Q: What does DFT (r2SCAN) give for Ga₂GeSe in I4̄2d?
A: The gravimetric heat capacity (T = 300 K) is 0.325 J g⁻¹ K⁻¹.

Q: What does DFT (r2SCAN) give for ScIn(BO₃)₂ in R3̄ (temp. 300 K)?
A: The a-axis κph within one 100 nm crystallite is 9.0 W/(m·K), the lattice thermal conductivity κL of an individual 100 nm crystallite along the b axis is 9.0 W/(m·K) and the κL ∥ c (within one 100 nm grain) is 6.3 W/(m·K).

Q: What does HSE06 + spin-orbit coupling give for electron carriers in Sr₆CaZr(BO₃)₆ in R3̄ (remark: The electrons are so heavy that they may hop rather than move in bands, which the calculation assumes)?
A: The 600 K Seebeck coefficient when doped to 1e+18 carriers per cubic centimeter is -782 μV/K, the 600 K Seebeck coefficient when doped to 1e+19 carriers per cubic centimeter is -584 μV/K, the 600 K Seebeck coefficient when doped to 1e+20 carriers per cubic centimeter is -385 μV/K and the 600 K Seebeck coefficient when doped to 1e+21 carriers per cubic centimeter is -186 μV/K.

Task: estimate the DFT (r2SCAN) result for AgAlSe2 in P3m1.
Answer: vibrational Helmholtz energy A_vib at 50 K 26 meV per atom, vibrational Helmholtz energy A_vib at 100 K 19 meV per atom, vibrational Helmholtz energy A_vib at 200 K -6 meV per atom, vibrational Helmholtz energy A_vib at 298 K -43 meV per atom, vibrational Helmholtz energy A_vib at 600 K -199 meV per atom and vibrational Helmholtz energy A_vib at 1000 K -464 meV per atom

Q: What does r²SCAN and r²SCAN+rVV10 give for Cs₂Ag₂TiS₄ in P4₂/mcm?
A: The ε_inf is 4.65, the phonon contribution to the static permittivity is 2.82, the refractive index (RI) is 2.16, the birefringence Δn is 0.187, the reflectance in the transparent region below the gap is 0.134 and the electronic polarizability is 32.1 Å³ per formula unit.

Task: estimate the r²SCAN+U and HSE06 result for HfVSi₂O₇ in C2.
Answer: C44 105 GPa, C55 99.6 GPa, C66 70.9 GPa, C15 -13.5 GPa, C25 37.7 GPa and C35 17.3 GPa

Q: What does r²SCAN + spin-orbit coupling give for electrons in TlInS2-III in P63/mmc (remark: The undoped crystal's own electrons and holes change the coefficient by 10 μV/K or more up to 10¹⁸ per cm³ at 600 K and up to 10¹⁹ at 900 K, and the second set's often at heavier doping and lower temperature too. Those values hang on the gap, and on giving electrons and holes the same relaxation time. r2SCAN usually makes a gap too narrow. HSE06 gives these bands a gap of 0.82 eV)?
A: The 900 K Seebeck coefficient when doped to 1e+18 carriers per cubic centimeter is -121 μV/K, the 900 K Seebeck coefficient when doped to 1e+19 carriers per cubic centimeter is -310 μV/K and the 900 K Seebeck coefficient when doped to 1e+20 carriers per cubic centimeter is -175 μV/K.

Task: estimate the r²SCAN+rVV10 result for K₂S₂ in P6̄2m (temp. 300 K).
Answer: 100 × F_cubic/F_harmonic at classical thermal displacements 29, four-phonon share of heat-carrying phonon scattering in per cent 14 and tunnelling contribution as a percentage of thermal conductivity 14